* TaC (tantalum(IV) carbide) (Fm3̄m), random substitution of tantalum by copper, concentration 6% on the tantalum sublattice, 2.9 per 100 sites overall: PBEsol shortest Cu–Cu distance 2.63 Å, closest Cu···Ta contact 2.77 Å, closest Cu···C contact 1.97 Å, shortest Ta–Ta distance 3.03 Å, closest Ta···C contact 2.14 Å, shortest C–C distance 3.02 Å